First-principles data

Compound  Symmetry  Functional  Remark  Result
rhombohedral Lu6MoO12  R-3  DFT (PBEsol)  doubtful  directionally averaged hole effective mass (harmonic mean) 2.006 mₑ
trigonal BaO6RhSb  P-31c  MS0  -  directionally averaged hole effective mass (harmonic mean) 2.788 mₑ; maximum site-projected spin moment 1.056 μ_B